DFT-r2SCAN run on monoclinic hafnium oxide (space group P2_1/c, no. 14), V_O center, O site surrounded by 4 Hf atoms averaging 2.20 Å away, m_tot(q = 0) = 0 μB, m_tot(q = -1) = 1 μB (remark: such energies were too low in their lab check) finished: vertical excitation energy from the defect level to the CBM, initial charge state -1 = 0.84 eV